First-principles data

Au4Pt2Pd3 (C2/m); DFT (r2SCAN); CIELAB lightness L*: 83; CIE 1976 a* coordinate: 1; CIELAB b*: 4; CIELAB chroma: 4
Ag5PtMg6 (Cmmm); DFT (r2SCAN); CIELAB lightness L*: 89; CIE 1976 a* coordinate: 0.00; CIELAB b*: -3; CIELAB chroma: 3
Ag2YSr (Amm2); DFT (r2SCAN); CIELAB lightness L*: 80; CIE 1976 a* coordinate: 1; CIELAB b*: 10; CIELAB chroma: 10
Zn23Sc6Si (Fm-3m); DFT (r2SCAN); CIELAB lightness L*: 79; CIE 1976 a* coordinate: 4; CIELAB b*: 3; CIELAB chroma: 5
SrBaSi2 (Pmc2_1); DFT (r2SCAN); CIELAB lightness L*: 66; CIE 1976 a* coordinate: 11; CIELAB b*: -9; CIELAB chroma: 14
SnZr4C2S (P-6m2); DFT (r2SCAN); CIELAB lightness L*: 74; CIE 1976 a* coordinate: 2; CIELAB b*: 3; CIELAB chroma: 3
Y2RuRhZn (Imm2); DFT (r2SCAN); CIELAB lightness L*: 75; CIE 1976 a* coordinate: 6; CIELAB b*: -2; CIELAB chroma: 6
AlInTi6 (P-6m2); DFT (r2SCAN); CIELAB lightness L*: 79; CIE 1976 a* coordinate: 2; CIELAB b*: 1; CIELAB chroma: 2
Zn2AuHf (F-43m); DFT (r2SCAN); CIELAB lightness L*: 75; CIE 1976 a* coordinate: 5; CIELAB b*: 6; CIELAB chroma: 8
ScNbGe (P4/nmm); DFT (r2SCAN); CIELAB lightness L*: 76; CIE 1976 a* coordinate: 1; CIELAB b*: -2; CIELAB chroma: 2
TiZr (Pmc2_1); DFT (r2SCAN); CIELAB lightness L*: 82; CIE 1976 a* coordinate: -1; CIELAB b*: 0.00; CIELAB chroma: 1
PtLaSb (P6_3/mmc); r2SCAN+rVV10; CIELAB lightness L*: 71; CIE 1976 a* coordinate: 6; CIELAB b*: 3; CIELAB chroma: 7